Formula, Symmetry, Case, Functional, Calculated band gap [eV]
rhombohedral Cd4SSeTe2, "R3m, no. 160", at a pressure of 3 GPa, HSE06, 0.00